According to GFN1-xTB (tight binding), Al3PAs2 (P3m1) (+2.4% biaxial strain in the (0001) plane) has a mean atomic volume of 22.2 Å3/atom. According to DFT-LDA, BaSrBiSbO6 (No. 8) has a mean atomic volume of 15.0 Å3/atom.